DFT results

We ran r²SCAN on Rh self-diffusion along the coincidence interface of Rh(111) with N-terminated wurtzite AlN(000-1) (4:3 coincidence cell, rotation angle 30°, AlN strained by -0.1% and -0.1%) (remark: this method missed its lab check; an idealized interface) and found that its VFE of Rh is 0.47 eV.